DFT results

| crystal | case | functional | remark | per-atom dissociation energy of the supported cluster into isolated adatoms [eV] | E_(N−1) + E1 − EN (adsorbed clusters and isolated adatom) [eV] | E_f/atom, referenced to the bulk metal [eV] | cluster binding energy per atom with respect to atoms in vacuum (> 0 if bound) [eV] |
|---|---|---|---|---|---|---|---|
| iron cluster (n = 3) on a bare ZrN(100) substrate | lowest form found, unreacted with the surface | r2SCAN+rVV10 | this method missed its lab check; its magnetic state differs between methods | 0.19 | 0.45 | 1.57 | 3.31 |